Calculated properties

formula & case & method & remark & BE(Al 2p3/2) relative to E$_{vac}$ of the surface prior to adsorption (single-line experimental calibration) [eV] \\
\hline
amorphous Al$_2$O$_3$ with 7.2 F atoms/nm² & surface Al atom (bonded to F and 3 O; 1.6 Å below the adsorbate-free surface's top heavy atom) beside intact adsorbed AlEt3, θ = 0.90 nm⁻² & PBEsol ΔSCF on r²SCAN+rVV10 geometries & its lab check passed, but had no case like this; one small patch, and a learned potential made the glass; the surface is metastable, as it has a lower form; partly dissociated, with a bond stretched by over 18%; its calibration, in a metal, may not carry over; a bond of the surface opens & 80.85 \\